Simulation summary

HSE03 run on Sr2ZrSnO6 (space group P4/mcc) finished: computed energy gap = 4.53 eV